Simulation summary

We ran r2SCAN on boron on the gallium sublattice at the Sb-core 90° Shockley partial dislocation in gallium antimonide (space group F-43m, #216) (Burgers vector 1/6⟨112⟩, line along ⟨110⟩, glide plane (111), core structure: glide set, with the double-period reconstruction, one defect per 17.3 Å of line) (remark: this method missed its lab check in Si) and found that its defect–dislocation binding energy at EF = EV + 0.07 eV, positive for attraction is 0.34 eV and its defect–dislocation binding energy at EF = EV + 0.35 eV, positive for attraction is 0.66 eV. When an F atom (bonded to S; one of 5 alike) of intact adsorbed SF6 on bare (001) surface of monoclinic HfO2 (surface concentration Γ = 0.95 nm⁻²) is calculated with r2SCAN ΔSCF on r2SCAN+rVV10 geometries (remark: its lab check passed, but had no case like this; the surface is metastable, as it has a lower form; less sure, as electrons probably drifted into a level that the hole pulls down), the F 1s core ionization energy (relative to the vacuum level of the surface with no adsorbate, calibrated using one experimental peak) is 694.54 eV. We ran harmonic transition-state theory on rev-vdW-DF2 on the reaction H2* + Cl* → HCl* + H* on Al/Cu-terminated η2-CuAl(001) (axes b < c < a) (remark: this method missed its lab check on barriers) and found that its log10 of the forward reaction rate per site in s⁻¹ at unit coverages and 200 °C is -7.7, its log10 of the forward reaction rate per site in s⁻¹ at unit coverages and 300 °C is -4.5, its log10 of the forward reaction rate per site in s⁻¹ at unit coverages and 400 °C is -2.2 and its 300 °C reverse rate constant per site at unit coverages, log10(k/s⁻¹) is 8.7. When a Zn atom (with a share of the trapped electrons; neighbours O at 1.96, 1.99 and 2.08 Å; nearest metal Zn at 2.48 Å; 1.87 Å from the defect) at an O vacancy (charge 0; the missing O was bonded to 4 Zn; nearest metals Zn at 1.5 Å, Zn at 1.5 Å, Zn at 1.9 Å, Zn at 2.4 Å and Zn at 3.4 Å) in a-GaZnO (Ga:Zn = 1:5) is calculated with r2SCAN (remark: a learned potential made the glass), the increase in s-electron count within the atomic sphere relative to the same atom without the defect is 0.05. When C_O-H complex near the a-SiO2/a-InGaZnO4 interface (6.4 Å from interface 2 on the amorphous InGaZnO4 side) is calculated with r2SCAN (remark: one site in one model; includes a wider rearrangement of the stack; an unsure charge correction; its depth differs with its charge; not checked against measurements), the EB, positive when bound, relative to interstitial H 6.0 Å deep in amorphous InGaZnO4, EF = E_VBM of amorphous InGaZnO4 is -0.22 eV, the binding energy (positive if bound) relative to interstitial H 6.0 Å into the amorphous InGaZnO4, Fermi level at mid-gap of amorphous InGaZnO4 is -0.22 eV and the binding energy relative to interstitial H 6.0 Å into amorphous InGaZnO4, bound positive, Fermi level at the amorphous InGaZnO4 conduction band edge is 0.30 eV. We ran HSE06 on the O-site Cl dopant in amorphous InGaZnO (In/Ga/Zn = 10/1/1) (first shell of the O site before the defect is introduced: Ga at 1.84 Å, In at 2.04 and 2.14 Å) (remark: a learned potential made the glass; not checked against measurements; one site in one model; includes a lasting rearrangement of the glass) and found that its Fermi level, counted upwards from the conduction band minimum, at which the ion takes two electrons and parts into a neutral O vacancy and a distant ion (charge +1) is 0.38 eV. When an O atom (bonded to 2 In and 1 Ga at 1.88 to 2.09 Å) in a-InGaO (In:Ga = 1:5) (defect-free, melt-quenched sample 3) is calculated with r2SCAN with semicore states (remark: such values missed their lab check; a learned potential made the glass), the NQCC C_Q for ¹⁷O is 6.16 MHz. When the bimolecular gas-phase exchange HfI4 + TiCl4 → HfClI3 + TiCl3I is calculated with PBE0-D3(BJ)//ωB97X-D3(BJ) (remark: not checked against measurements; a lower saddle may exist), the 298 K enthalpy of the transition structure for elementary step 2 of 2 on the singlet PES relative to infinitely separated reactants is -10.0 kJ/mol. We ran r2SCAN+rVV10 on a regular Sn-Al bond with added 2 F near the interface of amorphous Al2O3 on SnO(001) (0.7 Å into the SnO from interface 1) (remark: one site in one model; shallow levels aren't counted) and found that its q (E_VBM ≤ EF ≤ E_CBM, SnO) is 0.00 e. We ran DD-RSH-CAM on K on Al's site in ScAl7N8 (space group Cm) (an ordered alloy, on the 2a site with 4 N neighbours at a mean 1.91 Å) and found that its r_min(K–N), charge state q = +2 is 2.36 Å, its magnitude of the K displacement from its lattice site for defect charge +2 is 0.06 Å, its r_min(K–N), charge state q = +1 is 2.36 Å, its magnitude of the K displacement from its lattice site for defect charge +1 is 0.06 Å, its r_min(K–N), charge state q = 0 is 2.35 Å and its magnitude of the K displacement from its lattice site for defect charge 0 is 0.18 Å. We ran DD-PBE0 on HSE06 geometries on a Li_{Ga}-Si_{Ga} pair in beta-gallium(III) oxide (space group C2/m, #12) (charge 0, spin 1/2, on the Ga site with 4 O at a mean 1.84 Å and the Ga site with 4 O at a mean 1.84 Å, about C1 symmetry, nucleus: Ga with 6 O at 1.93 to 2.08 Å, 2.01 Å from the atom with the most spin) (remark: the isotropic part lacks core polarization) and found that its A_iso(⁶⁹Ga) is -57.9 MHz and its anisotropic part (A∥ − a_iso)/2 of the ⁶⁹Ga hyperfine interaction is -0.55 MHz. When the band of the O-H stretch of OH bonded to Si (one mode per cell) at the reacting site before the step O-SiMe3* + SiCl4 → O-SiCl3* + SiMe3Cl (earlier: SiMe3(NMe2) binds at O-H and loses NMe2 as HNMe2) on low-cristobalite SiO2(101) (single-silanol coverage: 4.9 nm⁻²) (A_cell = 1.6 nm²) is calculated with rev-vdW-DF2 (remark: such values missed their lab check in r2SCAN+rVV10), the harmonic wavenumber is 3653 cm⁻¹.